Crystal, Symmetry, System, Theory, Remark, Result
rhombohedral Cr₂PbTl₂O₈, "R-3m, no. 166", -, HSE, -, calculated band gap 2.94 eV
trigonal Mn₂CoKO₆ (0001) surface, "P-31m, no. 162", another cut, r2SCAN+U, may be polar, surface energy 1.04 J/m2
rhombohedral Sc₂KTe₄ (0001) surface, "R-3m, no. 166", -, r²SCAN, -, surface energy 0.22 J/m2
LiCu3H4, I-42m, -, HSE, -, net moment 0.00 μB/atom